Simulation summary

Compound; Symmetry; System; Method; Remark; Result
Si dangling bond back-bonded to two C and one O near the SiO₂/3C-SiC(001) interface; -; 0.8 Å into the 3C-SiC from interface 2; HSE06 hybrid DFT; "one site in one model; one charge is only metastable; this method failed its lab check"; "transition level above valence band of 3C-SiC (0/-1) 2.94 eV; transition level below conduction band of 3C-SiC (0/-1) -0.72 eV; Fermi level above the amorphous SiO₂ VBM at which charge states 0 and -1 have equal formation energy 5.04 eV; trap level (0/-1) below E_C of a-SiO₂ 2.43 eV"
reaction Ir(MeCp)(cod)* → Ir(cyclo[C(CH2)CHCHCHCH])(cod)* + H* on Ir(100); -; cod: 1,5-cyclooctadiene; r²SCAN+rVV10//rev-vdW-DF2; "this method puts whole depositions too far uphill; an adsorbate's ring lies on the surface, and has nearly left its metal"; reaction energy relative to isolated adsorbed species, without coadsorbate interactions -4.02 eV
a-InGaZnO (In:Ga:Zn = 1:4:1); -; "Ga atom (bonded to 4 O; 3.57 Å from the defect) at an O vacancy (charge +2; the missing O was bonded to 1 In, 2 Ga and 1 Zn; nearest metals Ga at 1.9 Å, Zn at 2.2 Å, In at 2.3 Å, Ga at 2.4 Å and Ga at 3.5 Å)"; r2SCAN meta-GGA; "such values missed their lab check; a learned potential made the glass; includes a lasting rearrangement of the glass"; "C_Q(⁷¹Ga) 14.3 MHz; EFG tensor asymmetry 0.22"
HF-assisted H₂O₂ oxidation of the Si-Si bond of the Si model cluster Si(SiH₃)₂F-SiH₃ in aqueous solution; -; 3 further explicit waters, etchant at 1 mol/L, its parts already together, multistep oxidation; PBE0-D3(BJ)/SMD//B3LYP-D4; "this method missed its lab check; the change with temperature is unreliable"; log₁₀(k_TST/s⁻¹) per bond (80 °C, [preassociated etchant] = 1 M) -0.9
2H-MoS₂; -; W(Mo)–C(S) pair, 2H polytype, at the measured lattice, charge -1, Cs symmetry, local vibrational mode: the 3rd highest of 3; r2SCAN meta-GGA; -; "fraction of the mode's kinetic energy localized on the defect's C atom 0.93; fraction of the mode's kinetic energy on a Mo atom 2.05 Å from the defect's C atom 0.03; angle between the c axis and the displacement of the defect C atom 79 °"
OCH₃-terminated α-cristobalite SiO₂(101) (4.9 OCH₃/nm²); -; "surface C atom (bonded to 3 H, and to N of the adsorbate; 2.1 Å above the adsorbate-free surface's top heavy atom) beside reacted SiMe3(NMe2) (split into C3H9Si (on O) and C3H9N (with CH3 from the slab, with no bond to the surface)), coverage 0.61 per nm²"; r²SCAN+rVV10; other products may be lower; "d_min(C–H) 1.09 Å; maximum C–H bond length 1.11 Å; C(surface)-N(adsorbate) bond distance 1.45 Å"
zinc-blende BN; -; B(N) defect, charge +1, spin 1/2, about Cs symmetry, nucleus: N with 4 B at 1.52 to 1.58 Å, 2.64 Å from the atom with the most spin, mean of 2 alike; r²SCAN on HSE06 geometries; "the ground state is unsure; in a test radical the isotropic part was over 25% off the all-electron value"; "isotropic hyperfine parameter A_iso of ¹⁴N 5.43 MHz; ¹⁴N anisotropic hyperfine constant b (A∥ = a + 2b) 2.66 MHz"
wurtzite GaN; P63mc; Sc on Ga's site next to Sn on Ga's site, charge +1, atom: Sc with 4 N at 2.04 to 2.10 Å, part of the defect; r²SCAN ΔSCF; such values missed their lab check, which had only other elements; "Sc 2p core-level binding energy shift relative to substitutional Sc on the Ga site in charge state 0 0.45 eV; initial-state term of ΔE_B(Sc 2p) (reference: Sc on the Ga site, defect charge 0) 0.45 eV; final-state relaxation contribution to the Sc 2p BE shift (reference: Sc on the Ga sublattice at charge 0) 0.00 eV"
MFM capacitor at V = 0 (film: Pca21 ZrO₂ (001), both electrodes: TiN (111) with Ti termination); -; 8 cation planes thick, rock-salt TiN strained to fit the film, abrupt single-domain model, polarization counted from cubic fluorite, with 1/2 F added for each outermost cation at its top interface, polarized away from the top interface; LDA on r²SCAN+rVV10 geometries; "the same calculation in HSE06 missed its lab check; a band edge is near the Fermi level in r2SCAN+rVV10, so carriers may spill into the film; electrons in the film probably pin an interface's barrier"; "Schottky barrier for electrons Φ_Bn (P away from the contact) 0.61 eV; electron Schottky barrier height with polarization pointing toward the interface 0.26 eV; hole barrier height for polarization directed away from the interface 3.22 eV; hole barrier height for polarization directed toward the interface 3.57 eV"
the reaction Pt(MeCp)(CH3)3* → Pt(MeCp)(CH3)2* + CH3* on Pt(111); -; -; optB88-vdW//rev-vdW-DF2; "this method puts whole depositions too far uphill; an adsorbate's ring lies on the surface, and has nearly left its metal"; reaction energy relative to isolated adsorbed species, without coadsorbate interactions -2.04 eV
amorphous Ga-Zn-O with Ga:Zn = 1:1; -; "O atom (bonded to 1 Ga and 2 Zn; to 1 Ga and 3 Zn without the defect; 2.98 Å from the defect) at an O vacancy (charge +2; the missing O was bonded to 1 Ga and 2 Zn; nearest metals Ga at 2.3 Å, Zn at 2.4 Å, Zn at 2.9 Å, Ga at 2.9 Å and Ga at 3.1 Å)"; HSE06 on r²SCAN geometries; "such values missed their lab check; a learned potential made the glass; the sign means little, as η is near 1"; ¹⁷O NMR quadrupolar coupling parameter C_Q 3.73 MHz
amorphous Ga-Zn-O with Ga:Zn = 1:5; -; "Zn atom (bonded to 5 O; to 4 O without the defect; 3.71 Å from the defect) at interstitial H (charge -1; as a hydroxyl; nearest metals Zn at 2.5 Å, Zn at 2.5 Å, Zn at 2.8 Å, Zn at 2.9 Å and Ga at 3.0 Å)"; HSE06 on r²SCAN geometries; "such values missed their lab check; a learned potential made the glass; metals trap two of the electrons, and in HSE06 such forms are almost never as stable as charge +1; includes a lasting rearrangement of the glass"; C_Q (e²qQ/h) of ⁶⁷Zn 20.1 MHz
regular As-As bond + 2 H, near the Al₂O₃/GaAs(001) interface, As-terminated; -; 1.0 Å into the GaAs from interface 1, the upper As-terminated (001) face of GaAs against Al2O3; HSE06 hybrid DFT; "one site in one model; not checked against measurements"; "passivation energy gain relative to 2 free H atoms (positive = bound), for charge 0 both with and without the added atoms 4.37 eV; E_b(2 H), free-atom reference, positive if bound, E_F at E_V(GaAs) 4.37 eV; dissociation energy into 2 free H atoms, Fermi level at midgap of GaAs 4.37 eV; energy to remove 2 H atoms to the free-atom limit, Fermi level at the bottom of the GaAs conduction band 4.37 eV"
reaction Al(CH3)3* → Al(CH3)2* + CH3* on Ru(10-15) precovered with 2.4 Me-amd per nm²; -; 1.69 nm² cell, Me-amd: N,N'-dimethylacetamidinate; rev-vdW-DF2; "this method missed its lab check on clean surfaces' barriers; the barrier may be far too high, as the path may not begin at the reactant's lowest pose; any barrier to entering the layer is left out"; transition-state energy referenced to the vapor-phase reactant -1.52 eV
monoclinic ZrO2; P21/c; C on O's site next to Ti on Zr's site, charge +1, spin 1/2, on the O site with 3 Zr at a mean 2.09 Å, about C1 symmetry, nucleus: C with 1 O at 1.37 Å, 1 Ti at 1.97 Å and 2 Zr at 2.39 to 2.69 Å, part of the defect and with the most spin; DD-PBE0 on HSE06 geometries; this charge is never the stable one; "isotropic ¹³C hyperfine coupling constant 55.3 MHz; b(¹³C) (where A∥ = a + 2b) 52.0 MHz; spin density integrated over the atom's Voronoi cell 0.588 electrons"
Si_W substitutional defect at the (114) symmetric [1-10]-tilt grain boundary in C11b WSi₂; -; substituting on the most open W site, one antisite atom per 0.82 nm²; r2SCAN meta-GGA; not checked against measurements; ΔE_seg from a substitutional site in bulk WSi₂ (negative = attractive) -1.95 eV
Si–N bond cleavage in SiF₃-N(CH₃)SiH₃ (a cluster model of SiCN) by H₃PO₄ in aqueous solution; -; 3 further explicit waters, etchant at 1 mol/L, an alternative to the lowest path found, associative path; ωB97M-V/SMD//B3LYP-D4; "this method missed its lab check; rough, as a constrained structure stands in for a saddle; ωB97M-V's Si-N barriers are far below those from measured etch rates"; Δ‡G at 25 °C (greatest increase from the reactants or any preceding local minimum) 50.0 kJ mol⁻¹
bare GaP(110); -; "etch step (*P)2(*PCl)GaCl → the surface without it + GaCl(g) (GaCl leaving; once the site has reacted with 1 Cl2), 1.25 nm² cell"; HSE06-D3(BJ)//r²SCAN+rVV10; not checked against measurements; "ΔE_r for forming the separated products 3.36 eV; energy to desorb the gaseous product 1.38 eV"
AlN; -; Hᵢ–Mg(Al) pair, charge +1, spin 1/2, about Cs symmetry, nucleus: N with 3 Al at 1.85 to 1.88 Å and 1 Mg at 1.98 Å, 3.29 Å from the atom with the most spin, mean of 2 alike; PBEsol on HSE06 geometries; -; "isotropic hyperfine parameter A_iso of ¹⁴N 1.44 MHz; ¹⁴N anisotropic hyperfine constant b (A∥ = a + 2b) 3.28 MHz; e²Qq/h (¹⁴N) 0.54 MHz; spin density integrated over the atom's Voronoi cell 0.066 electrons"
hydroxylated monoclinic HfO2(-111), with 2.3 terminal OH, 2.3 bridging OH and 2.3 H2O per nm²; -; one impact of a neutral 50 eV Ar atom, incident along the normal, on a line that passes 1.16 Å from H 0.2 Å above the top and 1.18 Å from O 0.3 Å below the top, slab at 0 K; RPBE on r²SCAN geometries; "not checked against measurements; a longer run might end differently; one trajectory, not a mean"; lasting change in total energy on going from the undisturbed target and free incident particle to the relaxed target plus any departed particles at rest 0.88 eV
bare MgO(100); -; ligand transfer O* + PF5 → O-PF4* + F*, which hands F to a top Mg atom (originally bonded to 5 O), 1.41 nm² cell; r²SCAN+rVV10; not checked against measurements; initial-state adsorption energy E_ads (negative values indicate binding) -2.90 eV
Se-doped GaSb (F-43m, 2.7×10²⁰ cm⁻³, 1.56% of Sb sites substituted); -; periodic array of neutral dopants, at the undoped r2SCAN+rVV10 lattice, no spin-orbit coupling; r2SCAN meta-GGA; the same calculation in HSE06 missed its lab check; "Burstein–Moss shift of the undoped host at the same electron concentration in the rigid-band approximation 0.456 eV; Drude effective mass of the dopant-free host with as many conduction electrons, modelled with rigid bands 0.153 m_e; unscreened plasmon energy of the undoped host at matched electron density in the rigid-band approximation (RBA) 1.58 eV"
gas-phase dissociative electron attachment e⁻ + AlMe2(NC4H8) → AlMe2⁻ + NC4H8; -; ligand: pyrrolidino; B2GP-PLYP-D3(BJ)//ωB97X-D3(BJ); not checked against measurements; thermodynamic threshold energy at 0 K 3.25 eV
SiI(ads) → I(ads) + Si(ads) on Si-terminated HfSi(210) in the b < c < a axis setting; -; -; harmonic transition-state theory on RPBE//rev-vdW-DF2; -; "log₁₀ of the forward rate constant k_f (s⁻¹) at 200 °C 11.3; log₁₀ of the forward rate constant k_f (s⁻¹) at 300 °C 11.5; log₁₀ of the forward rate constant k_f (s⁻¹) at 400 °C 11.6; log10 of the backward rate constant in site⁻¹ s⁻¹ at 300 °C and unit coverages 7.7"